Computed values

GeMg2Pt2 (#15) / r2SCAN / single-crystal elastic constant C46 9.5 GPa
IrMgO6Ru (#163) / r2SCAN / single-crystal elastic constant C11 378 GPa / single-crystal elastic constant C12 148 GPa / single-crystal elastic constant C13 169 GPa / single-crystal elastic constant C33 278 GPa / single-crystal elastic constant C44 172 GPa / single-crystal elastic constant C15 -15.2 GPa
Ta2NiS6 (C2/m) / r2SCAN+rVV10 / single-crystal elastic constant C46 -4.6 GPa
BaInRh (#14) / r2SCAN / single-crystal elastic constant C44 15.4 GPa / single-crystal elastic constant C55 14.8 GPa / single-crystal elastic constant C66 13.3 GPa / single-crystal elastic constant C15 -5.6 GPa / single-crystal elastic constant C25 -9.4 GPa / single-crystal elastic constant C35 2.1 GPa